CdAlSiAs3 in P31 was studied in r²SCAN, where its theoretical direct band gap equals 1.05 eV and its theoretical E_gap with SO coupling equals 1.03 eV. Cs5SnAs2P in Pnma was studied in HSE06, where its theoretical direct band gap equals 1.51 eV and its theoretical E_gap with SO coupling equals 1.41 eV.